| Formula | Case | Theory | Remark | Total electron ionization cross section at 12 eV [Å²] | Total electron ionization cross section at 15 eV [Å²] | Total electron ionization cross section at 20 eV [Å²] | Total electron ionization cross section at 30 eV [Å²] | Total electron ionization cross section at 50 eV [Å²] | Total electron ionization cross section at 70 eV [Å²] |
|---|---|---|---|---|---|---|---|---|---|
| gaseous RhClBr | name: bromochlororhodium | binary-encounter-Bethe (BEB) theory on Hartree-Fock orbitals with an ωB97M-V threshold | not checked against measurements; Hartree-Fock's electronic state may differ from DFT's | 0.566 | 2.28 | 5.08 | 8.62 | 11.3 | 11.7 |